First-principles data

[DFT-HSE06] AgAl in Pm: DOS within ~0.2 eV of EF = 0.206 states/eV per atom
[SCAN] YCoZnAl2 in I4mm: DOS within ~0.2 eV of EF = 0.737 states/eV per atom
[optB88-vdW+U] BaFeCoP2 in I-4m2: DOS within ~0.2 eV of EF = 0.464 states/eV per atom
[r2SCAN+SOC] Sr3PdAl3Ge2 in P-62m (remark: doubtful): DOS within ~0.2 eV of EF = 0.416 states/eV per atom
[HLE17] TaSi3Ge4 in Pm: DOS within ~0.2 eV of EF = 0.516 states/eV per atom
[r2SCAN+SOC] LaAl2Sb in P4/mmm: DOS within ~0.2 eV of EF = 0.458 states/eV per atom
[DFT (LDA)] Zr2S3Te in P3m1, -1% (0001) biaxial strain: DOS within ~0.2 eV of EF = 0.250 states/eV per atom
[DFT-HSE06] Zr2Al3 in P4/m: DOS within ~0.2 eV of EF = 0.422 states/eV per atom
[DFT-PBEsol] TaRhZn2 in P4mm: DOS within ~0.2 eV of EF = 0.365 states/eV per atom, average electron speed at the Fermi level = 2.954 10⁵ m/s, GH = 64.05 GPa, Hill-averaged Young's modulus = 169.4 GPa, elastic stiffness constant C11 = 222.4 GPa, elastic stiffness constant C12 = 117.6 GPa
[AM05] PtPd in P-6m2: DOS within ~0.2 eV of EF = 2.007 states/eV per atom, average electron speed at the Fermi level = 2.796 10⁵ m/s, ΔE relative to the CuPt-type structure = 52.36 meV per atom
[DFT-PBEsol] Hf3CO2 in Immm, +1% (001) biaxial strain: DOS within ~0.2 eV of EF = 0.334 states/eV per atom, E(ε) − E(0) = 2.334 meV per atom, half-trace of the in-plane stress tensor (compression negative) = 2.908 GPa
[DFT-r2SCAN] TiCuAl2 in P4/mmm: DOS within ~0.2 eV of EF = 0.438 states/eV per atom, average electron speed at the Fermi level = 4.874 10⁵ m/s